* 5-atom tin cluster on the (111) surface of iridium, adsorption only, no surface reaction: r2SCAN+rVV10 (remark: this method missed its lab check) heaped or upright minus flat-lying energy difference 2.03 eV